First-principles data

When the (11-20) surface plane of rhombohedral FePd (No. 166) (5.4 Å thin film) is calculated with GGA-PBE, the electronic density of states near the Fermi level (within about 0.2 eV) is 0.878 states/eV per atom, the spin polarization ratio near the Fermi energy is -67.69 % and the maximum site-projected spin moment is 2.992 μB.
When a neutral missing Mo atom (VMo) (site 2 of 6) in monoclinic Mo$_6$Li$_2$P$_3$Cl$_3$ (No. 6) (28-atom host supercell) is calculated with DFT-LDA, the calculated ε(lowest unoccupied) − ε(highest occupied) is 0.000 eV.
We ran PBE+D3(BJ) on a sheet of CaBiS2F (P4/nmm) (2 layers) and found that its calculated electronic band gap is 0.55 eV.
When the (100) surface plane of monoclinic PtIr (No. 12) (4.5 Å thin film) is calculated with GGA-PBE, the electronic density of states near the Fermi level (within about 0.2 eV) is 1.685 states/eV per atom.
When L12 Pt$_3$Pd is calculated with GGA-PBE (remark: doubtful), the electronic density of states near the Fermi level (within about 0.4 eV) is 1.543 states/eV per atom.
We ran GGA-PBE on the (010) surface plane of orthorhombic AlGa$_2$As$_3$ (No. 44) (12.1 Å thin film) and found that its calculated electronic band gap is 0.90 eV.
When a two-dimensional structure of beta-indium(II) selenide (number of layers: 1) is calculated with PET-OMat-S+D3(BJ) (machine-learned potential), the enthalpy of formation is -0.42 eV per atom.
When the (110) surface plane of zinc-blende BiTl (12.4 Å thin film) is calculated with GGA-PBE, the nearest-neighbor distance averaged over all atoms is 3.006 Å, the slab thickness d between the centres of the outermost atoms is 10.53 Å and the smallest interatomic separation is 2.991 Å.
When the (100) surface plane of t-zirconium(IV) oxide (9.0 Å thin film) is calculated with GGA-PBEsol, the surface formation energy is 1.51 J m⁻². When ZrO2 (tetragonal, P42/nmc) is measured, the mean surface energy is 0.9 J/m² (powder, nanostructure, surface enthalpy, nanocrystalline, area from XRD crystallite size, oxide melt solution calorimetry).
We ran r2SCAN meta-GGA on the (001) surface plane of orthorhombic HgAg$_2$Sr (No. 63) (3.8 Å thin film) and found that its electronic density of states near the Fermi level (within about 0.2 eV) is 0.487 states/eV per atom.
When hexagonal HfBe$_5$ (No. 191) is calculated with r2SCAN meta-GGA, the electronic density of states near the Fermi level (within about 0.4 eV) is 0.210 states/eV per atom.
We ran PBE+D3(BJ) on monoclinic MoW$_3$S$_4$Te$_4$ (No. 6) (remark: doubtful) and found that its electronic density of states near the Fermi level (within about 0.4 eV) is 0.290 states/eV per atom.
When a sheet of WSeS (P-3m1) (2 layers) is calculated with PET-OMat-S+D3(BJ) (machine-learned potential), the energy of cleavage is 0.55 J m⁻².
When Ta2VSi3C6 (P3m1) is calculated with GGA-PBE, the electronic density of states near the Fermi level (within about 0.4 eV) is 0.396 states/eV per atom.
When monoclinic Ir$_3$La (No. 12) is calculated with r2SCAN meta-GGA, the electronic density of states near the Fermi level (within about 0.4 eV) is 0.790 states/eV per atom.
When the (100) surface of RuB2 (Pmmn) (8.5 Å film) is calculated with r2SCAN meta-GGA, the vacuum work function is 5.04 eV.